- rutile chromium(IV) oxide (P4_2/mnm), (100) facet, 11.0 Å thick film: r²SCAN density of states within about 0.2 eV of the Fermi level 0.310 states/eV per atom, spin polarisation near the Fermi level 100 %, largest spin moment on one atom 2.358 μB
- Ta3V2N5 (P-6m2), neutral N monovacancy (site 3 of 3), supercell size: 40 atoms: r²SCAN mean outward shift of the defect site's first shell of neighbours 0.011 Å, largest shift of a host atom 0.023 Å